* SiO$_{2}$(101) surface (α-cristobalite) bearing 4.9 OH/nm² as single silanols, reaction O-H* + SbCl3 → O-SbCl2* + HCl (first ligand exchange), 1.63 nm² surface cell: r2SCAN+rVV10 zero-point correction to the activation barrier (from the adsorbed state) 0.01 eV, zero-point correction to the transition-state energy (relative to the separated reactants) 0.01 eV, zero-point correction to the adsorption energy before reaction 0.01 eV, zero-point correction to the reaction energy (from the separated reactants to the separated products) -0.12 eV